DFT results

| Compound | Space group | Case | Functional | Remark | Calculated gap between filled and empty levels [eV] |
|---|---|---|---|---|---|
| MgHg₅SeTe₅ | Cm | - | LDA | - | 0.000 |
| ordered CdS₀.₇₅Se₀.₁₂₅Te₀.₁₂₅ | R3m | neutral missing S atom (site 6 of 6), periodic cell with 48 atoms | SG4 | - | 0.042 |
| pyrite-type palladium pernitride | - | As atom occupying a Pd lattice site, x_As = 6.25% | HSE06 | doubtful: a missing or small moment may come from starting with too little spin, or none | 0.000 |
| InGa₄NAs₄ | R3m | neutral missing Ga atom (site 1 of 4), periodic cell with 40 atoms | r2SCAN+D4 | - | 0.000 |
| Hf₂TiSSe₅ | P3m1 | neutral missing S atom, periodic cell with 36 atoms | HSE06+D3(BJ) | doubtful: the k-points may have missed a band edge, or a crossing of bands | 0.039 |
| iron trigallide | P4₂/mnm | Na atom occupying a Fe lattice site, site fraction 1/8 | PBEsol | - | 0.000 |
| Zr2Co12GaSi6 | Pm | far pair | optB86b-vdW | - | 0.000 |
| magnesium mercury telluride MgHg₆Te₇ | Cm | Se atom occupying a Te lattice site (site 7 of 7), site fraction 1/21 | PBEsol+D3 | - | 0.000 |